First-principles data

Calculations on a neutral Co-on-Si antisite (site 2 of 6) in Co2PtNi3Si6 [Pm] (24-atom cell) with GGA-PBE yield an average outward displacement of the defect's nearest neighbors of -0.015 Å and a largest displacement magnitude among host-lattice atoms of 0.221 Å.